First-principles data

Formula & Space group & System & Theory & Remark & Result \\
\hline
Zn_6/NiAl(110) (clean surface) & - & energetically preferred 3D or upright adsorption geometry & r2SCAN+rVV10 & - & r_min(Zn-Zn) within the cluster 2.51 angstrom; closest contact with a surface Ni atom 2.42 angstrom; cluster net charge from Bader analysis -0.19 e; cluster-projected net spin moment, Hirshfeld scheme 0.0 μ_B; cluster/support interaction energy with the isolated cluster kept at its adsorbed geometry (positive for attraction) 8.49 eV \\
a Ga vacancy near the interface of Al2SiO5 on GaN(0001) & - & 1.5 Å into the GaN from interface 2, the N face, (000-1), of GaN against Al2SiO5, at a site bonded to 4 N, Fermi level at the VBM of GaN, against α-Ga & r2SCAN & one site in one model; the defect moves or rebonds away from this site; includes a wider rearrangement of the stack; not converged with the cell's size; not checked against measurements & E_f (q = +4) 3.54 eV; E_f (q = +3) 3.51 eV \\
monoclinic ZrO2 & P21/c & Au on Zr's site, charge +2, spin 1/2, about C1 symmetry, nucleus: Au with 6 O at 1.96 to 2.07 Å, part of the defect, 2.89 Å from the atom with the most spin & r2SCAN on HSE06 geometries & transition-metal guests' couplings missed their lab check & isotropic part of the ¹⁹⁷Au hyperfine tensor -2.89 MHz; gold-197 anisotropic hf parameter b (A∥ = a + 2b) -0.10 MHz \\
amorphous In-Ga-Zn oxide (In:Ga:Zn = 1:2:1) & - & O atom (bonded to 1 In, 2 Ga and 1 Zn; to 2 Ga and 1 Zn without the defect; 3.82 Å from the defect) at interstitial H (charge -1; as a hydroxyl; nearest metals In at 2.6 Å, In at 2.6 Å, Ga at 2.7 Å, Ga at 2.8 Å and Ga at 3.0 Å) & r2SCAN & such values missed their lab check; a learned potential made the glass; metals trap two of the electrons, and in HSE06 such forms are almost never as stable as charge +1; includes a lasting rearrangement of the glass & ¹⁷O C_Q 2.94 MHz; electric field gradient asymmetry parameter 0.64 \\
AlN & - & substitutional Ti on the Al site paired with substitutional Zn on the Al site, charge +1, spin 1/2, about Cs symmetry, nucleus: N with 3 Al at 1.90 to 1.91 Å and 1 Zn at 2.21 Å, with the most spin & PBEsol on HSE06 geometries & - & ¹⁴N isotropic hyperfine coupling constant 9.90 MHz; axial part b of the ¹⁴N hyperfine interaction (A∥ = a_iso + 2b) 18.6 MHz; quadrupolar coupling constant CQ for nitrogen-14 3.75 MHz; Voronoi spin population of the atom 0.393 electrons \\
F/a-HfO2 at 6.7 F atoms nm⁻² & - & N atom (bonded to N and O) of intact adsorbed N2O, at a coverage of 0.84/nm² & r2SCAN+rVV10 & one small patch, and a learned potential made the glass; the surface is metastable, as it has a lower form & internuclear distance of the nitrogen-nitrogen bond 1.12 angstrom; bond distance R(N–O) 1.19 angstrom; vertical offset Δz from the highest non-H atom of the pre-adsorption surface 0.4 angstrom \\
hydrogenated amorphous silicon carbide (SiC:H) with 42% H (modelled as Si40C44H60) & - & reaction Si-Si + HBr → Si-Br + H-Si of one molecule with one Si-Si bond, at one 2.39 Å bond picked for a low transition state, for a low product and as typical, with the attacked Si bonded to 2 C and 2 Si, and the leaving Si to 1 H, 2 C and 1 Si at angles of 98°, 116° and 116° to the bond, at the transition state & r2SCAN+rVV10 & the glass is a bond-switching model & partial-Hessian imaginary frequency (remaining host atoms fixed) 743 cm^-1; distance between the attacked and leaving Si atoms 2.73 angstrom; r(Si_attacked–Br_molecule) 3.05 angstrom; interatomic distance between the reacting molecule's Br and the migrating H 1.80 angstrom; interatomic distance between the departing Si and the migrating H 2.21 angstrom \\
reconstructed amorphous Al2O3 with F & - & recoil ejection of F from the surface, outermost F atom with 1 F-Al bond to the surface, 8.471 eV recoil along the outward surface normal, 1.11 nm² cell, 0 K, single trajectory & r2SCAN molecular dynamics & a learned potential made the glass & change in potential energy ΔU at t = 6 fs 1.52 eV; change in potential energy ΔU at t = 12.91 fs 3.35 eV; change in potential energy ΔU at t = 19.71 fs 4.55 eV; change in potential energy ΔU at t = 29.48 fs 5.67 eV; change in potential energy ΔU at t = 41.2 fs 6.39 eV; change in potential energy ΔU at t = 54.76 fs 6.85 eV \\
amorphous SiO2 with 4.1 F per nm² & - & surface Si atom (bonded to 4 O, and to N of the adsorbate; 3.0 Å below the adsorbate-free surface's top heavy atom) beside intact adsorbed (3-aminopropyl)triethoxysilane, coverage 0.69 per nm² & r2SCAN ΔSCF on r2SCAN+rVV10 geometries & its lab check passed, but had no case like this; one small patch, and a learned potential made the glass; the surface is metastable, as it has a lower form & EB(Si 2p3/2) (adsorbate-free surface E_vac = 0, calibrated to one experimental line) 109.27 eV; EB(Si 2p3/2) − EB(substrate Si 2p3/2) -0.24 eV; initial-state contribution to the Si 2p3/2 core-level shift relative to the substrate peak 0.10 eV; core-hole screening contribution to the Si 2p3/2 BE shift relative to the substrate signal -0.34 eV \\
Hf on Si's site near the interface of monoclinic HfO2(001) on amorphous SiO2 & - & 2.6 Å into the amorphous SiO2 from interface 2, at a site bonded to 4 O, Fermi level at the VBM of monoclinic HfO2, against hcp Hf and Si & r2SCAN & one site in one model; includes a wider rearrangement of the stack; its depth differs with its charge; not checked against measurements & E_f (q = +2) -2.08 eV \\
Si3H8* dissociation into SiH3SiHSiH3* and H* on Si-terminated Mo3Si(110) with 17.0 preadsorbed O atoms per nm² & - & supercell area of 1.35 nm² & rev-vdW-DF2 & the layer has a lower arrangement that the search missed; the saddle has no imaginary mode on a rigid slab; the surface itself rearranges; counts from the reactant's rearranged layer; the top may be too high, as its layer is in a higher form than the reactant's; the search may have missed a lower arrangement of the layer; may include a further rebuilding of the surface & Si-H separation at the saddle point for the dissociating bond 2.15 angstrom; net Bader charge of the adsorbate at the transition state -0.44 e; ZPE difference between transition state and initial state -0.04 eV \\
bare Mo(110) surface & - & band of the C-C stretch of CH bonded to two C and two Mo (mixed with the bend of CH bonded to two C and three Mo; bend of CH bonded to two C and two Mo; one mode per cell) at the reacting site after the step Pt(MeCp)Me3 → Pt(MeCp)Me2* + Me*, 1.1 nm² surface cell & r2SCAN+rVV10 & not checked against measurements; other bonds also changed, which the equation doesn't show; the product may have lower forms & IR intensity per cell with the field normal to the surface 0.2 km/mol \\
Ti(CH3)Cl3* dissociation into Ti(CH3)Cl2* and Cl* on Al-terminated Al3Ti(110) with 17.1 preadsorbed H atoms per nm² & - & supercell area of 1.4 nm² & rev-vdW-DF2 & the search may have missed a lower arrangement of the layer & Ti-Cl separation at the saddle point for the dissociating bond 3.44 angstrom; transition-state imaginary-mode wavenumber with immobile slab atoms, sign dropped 14 cm^-1; net Bader charge of the adsorbate at the transition state -0.57 e; ZPE difference between transition state and initial state -0.01 eV \\
pristine Ir(111) & - & C atom (in C10H9Co2O4; bonded to O and Co; one of 2 alike) of reacted dicobalt hexacarbonyl tert-butylacetylene (split into C10H9Co2O4 (on Ir), 2 × CO (on Ir) and H (on Ir)), at a coverage of 0.63/nm² & r2SCAN ΔSCF on r2SCAN+rVV10 geometries & not checked against measurements; other products may be lower & core-level C 1s binding-energy shift (relative to C bonded to O and Co in gaseous CCTBA, a mean over 6 such atoms, after adding the adsorbate-free surface's work function) -1.88 eV; initial-state part of the C 1s shift (relative to C bonded to O and Co in gaseous CCTBA, a mean over 6 such atoms, after adding the adsorbate-free surface's work function) 0.33 eV; final-state (screening) part of the C 1s shift (relative to C bonded to O and Co in gaseous CCTBA, a mean over 6 such atoms, after adding the adsorbate-free surface's work function) -2.21 eV \\
threefold-coordinated Si with two O and one Si neighbours and an unpaired dangling bond, near the SiO2/Si(001) interface (model 2) & - & 0.9 Å into the amorphous SiO2 from interface 1, total charge 0, reaction: Si-F + H2O → Si-OH + HF & HISS + transition-state theory with a kT/h prefactor & one path at one site in one model; not checked against measurements & log₁₀ of the forward reaction rate (s⁻¹) including zero-point energy at 125 °C -5.4; log₁₀ of the forward reaction rate (s⁻¹) including zero-point energy at 400 °C 2.3 \\
bare Ru(0001) surface & - & band of the skeletal bend at W bonded to five F and three Ru (mixed with the Ru-F stretch of F bonded to Ru and W; the lower in wavenumber of 2 such; one mode per cell) at the reacting site after the step WF6 → WF5* + F*, 1.0 nm² surface cell & PBEsol & not checked against measurements; the product may have lower forms & IR intensity per cell with the field normal to the surface 10 km/mol \\